* V_N carrying 2 extra H atoms near the Al₂O₃/Al₀.₂₅Ga₀.₇₅N(0001) heterointerface, Ga-face Al₀.₂₅Ga₀.₇₅N(0001)/Al₂O₃, interface no. 1, 1.5 Å on the Al₀.₂₅Ga₀.₇₅N side: r2SCAN (remark: one site in one model; the defect moves or rebonds away from this site; not checked against measurements) binding energy (positive if bound) relative to 2 separate atoms of interstitial H 5.0 Å into the Al0.25Ga0.75N (Fermi level at the CBM of Al0.25Ga0.75N) 2.95 eV